DFT results

Ca2MgNBi (P4/mmm)
functional: PET-OMat-S (machine-learned potential)
bulk modulus B_0: 58 GPa

Pt4Ge4TeS3 (R3)
functional: DFT-PBEsol
bulk modulus B_0: 143 GPa

In3BNP3 (Cm)
functional: MACE-MPA-0 (machine-learned potential)
bulk modulus B_0: 45 GPa

barium tantalum oxide Ba2Ta2O7 (C2/m)
functional: PET-OMAD-S (machine-learned potential)
bulk modulus B_0: 78 GPa

Al2Au2SeS3 (Cm)
functional: DFT-PBEsol
bulk modulus B_0: 33 GPa

calcium aluminum telluride CaAl2Te4 (P4/nbm)
functional: SevenNet-l3i5 (machine-learned potential)
bulk modulus B_0: 26 GPa

rubidium lithium mercury telluride RbLiHgTe2 (I-4m2)
functional: PET-OMAD-S (machine-learned potential)
bulk modulus B_0: 20 GPa

strontium tin oxide Sr2Sn3O8 (C2/m)
functional: DFT-HSE06
bulk modulus B_0: 115 GPa

ZrTaHf2 (Fm-3m)
functional: DFT-PBEsol
bulk modulus B_0: 124 GPa

SnSi5C6 (C222)
functional: GFN1-xTB (tight binding)
bulk modulus B_0: 196 GPa

ordered Rb0.6Na0.4I (Immm)
functional: PET-OMat-S (machine-learned potential)
bulk modulus B_0: 11 GPa

niobium gallium silicide Nb4GaSi (I422)
functional: MACE-MPA-0 (machine-learned potential)
bulk modulus B_0: 222 GPa